TmDy₂K₃Se₆ (#12) / r²SCAN+rVV10 (remark: 4f levels left out) / E_above_hull 0.0 meV per atom / ρ_calc 5.34 g/cm3
Np₂Cs₂O₇ (#55) / r²SCAN+U / size of the spin moment per neptunium atom with spin-orbit interaction included 0.86 Bohr magnetons
FeSn3 (I41/acd) / r2SCAN meta-GGA / theoretical VBM–CBM gap 0.00 eV
AlGa₇O₁₂ (#2) / r2SCAN meta-GGA / conduction-band effective mass at 45° from the normal to the (001) plane 0.28 m₀ / effective mass m_n* for electrons 33° away from the a axis 0.29 m₀ / electron mass 44° off the c-axis 0.30 m₀
Y₂LaCs₃Se₆ (#12) / r²SCAN+rVV10 / energy spacing of the two uppermost valence bands 0.00 eV
Zn₂PtBa (#63) / r2SCAN meta-GGA / N(E_F) 0.44 per eV per atom
Pt₃RhLa₂P₄ (#115) / r2SCAN meta-GGA / La-site V_zz -2.07 ×10²¹ V/m² / La quadrupolar asymmetry parameter η_Q 0.13 / La quadrupolar coupling magnitude 10.3 MHz / highest ν_NQR(La) 2.21 MHz / Rh-site V_zz -4.29 ×10²¹ V/m² / Rh quadrupolar asymmetry parameter η_Q 0.01
ZrK₂S₄ (#61) / r²SCAN+rVV10 shifted to the HSE06 gap / RI at 589 nm (along a) 2.53 / refractive index along the b axis at 589 nm 2.38 / index of refraction along c at a wavelength of 589 nm 2.29
PrCoSb2 (P4/nmm) / r2SCAN meta-GGA / volume 24.1 Å^3/atom
LiTaO3 (Cmcm) / r2SCAN meta-GGA / minimum Ta–O interatomic distance 1.97 angstrom / minimum Li–O interatomic distance 2.08 angstrom
BaPtAgBi2 (P4/nmm) / r²SCAN+rVV10 / lightness (L*) 71 / redness (a*) -2 / CIELAB b* (+ yellow, − blue) -1 / chroma C* 2
Sr2HfVO6 (C2/m) / r²SCAN+U / avg. Bader vol. (Sr) 15.8 Å³ / avg. Bader vol. (Hf) 9.6 Å³ / avg. Bader vol. (V) 6.7 Å³ / avg. Bader vol. (O) 12.9 Å³
Pu₂NaCs₃Br₉ (#164) / r²SCAN+U / plasma energy ħω_p 0.27 eV / r.m.s. Fermi speed 0.52 ×10⁵ m/s / figure of merit ρ_0λ 367 ×10⁻¹⁶ Ω m² / lowest Drude plasma frequency 0.10 eV / largest principal value of ω_p 0.33 eV / ρ × λ (best axis) 260 ×10⁻¹⁶ Ω m²
FeRhIr (P3m1) / r2SCAN meta-GGA / number of 3d electrons per iron atom in filled states 6.5 / barycentre of the filled part of the Fe 3d band referenced to the Fermi energy -3.24 eV / number of 4d electrons per rhodium atom in filled states 8.2 / barycentre of the filled part of the Rh 4d band referenced to the Fermi energy -2.94 eV / number of 5d electrons per iridium atom in filled states 7.9 / barycentre of the filled part of the Ir 5d band referenced to the Fermi energy -3.54 eV
Cu₂MgY (#38) / r2SCAN meta-GGA / imaginary part of the interband dielectric function at 3 eV 9.2 / imaginary part of the interband dielectric function at 5 eV 5.0
Sr2Rh6As5 (I4/mmm) / r2SCAN meta-GGA / C11 191 GPa / C12 89.0 GPa / C13 66.3 GPa / C33 96.7 GPa / C44 23.8 GPa / C66 87.1 GPa
KSbBr₆ (#84) / r²SCAN+rVV10 shifted to the HSE06 gap / theoretical optical absorption onset relative to E_g 0.25 eV / lowest photon energy with direct absorption coefficient α_dir ≥ 10 μm⁻¹ 2.44 eV / direct absorption coefficient at 589 nm 0.00 per μm / photovoltaic efficiency limit of a 0.5 μm film from direct optical transitions 14.7 %
InRb₄I₅ (#79) / r²SCAN+rVV10 / volume 47.2 Å^3/atom
CuTi₂N (#63) / r2SCAN meta-GGA / C44 97.8 GPa / C55 110 GPa / C66 48.7 GPa
V₂ThEuO₈ (#119) / r2SCAN meta-GGA / formation energy from the elements -3.25 eV atom⁻¹
GaLa₄NTe (#63) / r²SCAN+rVV10 / total spin magnetic moment with spin-orbit coupling 0.21 μB per formula unit
AlZr₄C₂Se (#187) / r2SCAN meta-GGA / ħω_p (intraband, unscreened) 3.01 eV / lowest of the three principal unscreened plasma energies 1.93 eV / ħω of the lowest plasmon 18.84 eV / solar energy absorption of an opaque layer 50 % / visible transmittance T_vis at a film thickness of 10 nm 32 % / hyperbolic bandwidth 0.00 eV
Fe6CoIr (Cmmm) / r2SCAN meta-GGA / wavelength of the dip in R(λ) 410 nm / reflectivity at the dip 51 %
YNiSn3 (Pbcm) / r2SCAN meta-GGA / volume 22.6 Å^3/atom